DFT results

formula	space group	functional	remark	net magnetic moment μ [μ_B/atom]
B$_{2}$Be$_{2}$Na$_{4}$O$_{7}$	C2, no. 5	DFT (r2SCAN)	-	0.00
BH$_{6}$InRb$_{2}$	P2$_{1}$/m, no. 11	DFT (r2SCAN)	-	0.00
Co$_{2}$Sc$_{2}$Sn	P4/mbm, no. 127	DFT (r2SCAN)	the magnetic order is undecided	0.00
YCo2B2	I4/mmm	DFT (PBE)	-	0.00
gamma-KNO$_{3}$	-	r2SCAN+rVV10	-	0.00
InO$_{3}$Ta	Pm$\bar{3}$m, no. 221	r2SCAN+rVV10	-	0.00
B$_{4}$TiV	P6/mmm, no. 191	DFT (r2SCAN)	-	0.00
Pd(BF4)F3	P3m1	DFT (r2SCAN)	-	0.00